Simulation summary

With DFT (r2SCAN), we obtain for Ba2LaCoO6 in Fm-3m (-1% biaxial strain in the (001) plane) a near-EF spin polarization of -99.99 %, a largest atomic spin magnetic moment of 1.477 μ_B, an E_strain of 2.991 meV atom⁻¹ and a mean biaxial stress (tension positive) of -3.085 GPa.
With DFT (PBEsol), we obtain for Al₃Co₂Fe₂Si in P4/mmm (uniaxial [001] strain of +2%) a near-EF spin polarization of -30.73 %, a largest atomic spin magnetic moment of 0.442 μ_B, an E_strain of 3.238 meV atom⁻¹ and a σ_uniaxial (tensile > 0) of 4.635 GPa.
Calculations on TiKCs₂F₆ in Fm-3m (-2.25% biaxial strain parallel to (111), zero out-of-plane strain) with MS-PBEl yield a near-EF spin polarization of 100 % and a largest atomic spin magnetic moment of 0.917 μ_B.
With DFT (PBEsol), we obtain for Ru₅MnSi₄ in P4/mmm (remark: not the ground state; doubtful) a near-EF spin polarization of 62.14 %.